First-principles data

When Ta4ReWCr2 (Pmm2) is calculated with PET-OMat-S (machine-learned potential), the elastic Debye temperature is 310.2 K.